{"formula": "rhombohedral ordered Hg0.75Zn0.25Se", "sg": "R3m", "case": "(11-20)-plane biaxial strain: +1%", "xc": "r2SCAN+D4", "strain energy [meV/atom]": 1.387, "average in-plane stress (tensile positive) [GPa]": 0.813}
{"formula": "BaMgAsBr", "sg": "P4/nmm", "case": "+1% biaxial strain in the (110) plane", "xc": "PBEsol", "strain energy [meV/atom]": 1.246, "average in-plane stress (tensile positive) [GPa]": 0.692}